First-principles data

Crystal	Case	Functional	Remark	Maxwellian electron-impact ionization rate coefficient at Te = 2 eV [m³/s]	Maxwellian electron-impact ionization rate coefficient at Te = 3 eV [m³/s]	Maxwellian electron-impact ionization rate coefficient at Te = 5 eV [m³/s]	Maxwellian electron-impact ionization rate coefficient at Te = 10 eV [m³/s]
gaseous AsS	name: arsenic monosulfide	binary-encounter-Bethe (BEB) theory on Hartree-Fock orbitals with an ωB97M-V threshold	not checked against measurements	5e-16	3.1e-15	1.6e-14	6.9e-14